DFT results

## tetragonal HgCd4STe4 (space group I-4)
r2SCAN meta-GGA results
volume per atom: 33.1 Å³/atom

## trigonal Nb12Ga6B5C (space group P-31m)
r2SCAN meta-GGA results
remark: doubtful
mixing energy relative to Nb2GaC and Nb2GaB in the P63/mmc structure: -9.386 meV/atom

## monoclinic InSbSTe2 (space group Pm)
vdW-DF results
electron effective mass: 0.22 m0

## Ir4Co (space group I4/m), (110) surface, 8.4 Å film
DFT (PBEsol) results
magnetic moment per atom: 0.35 μB/atom

## KZnP, (11-20) thin film, about 8 Å thick, with Cs for the outermost K
N12-SX results
calculated smallest valence-to-conduction band gap at the same k-point: 1.950 eV

## rhombohedral Lu2Te3 (space group R-3), (11-20) slab, 7.3 Å film
r2SCAN meta-GGA results
surface energy per unit area: 0.53 J m⁻²

## monoclinic Fe3Pt4Ni2 (space group C2/m), (100) slab, 7.8 Å film
HSE12s results
remark: doubtful
degree of spin polarisation around EF: -20.33 %

## Hg2Zn2S3Te (space group P3m1), (11-20) surface, 10.1 Å film
HISS results
CBM depth below vacuum: 3.95 eV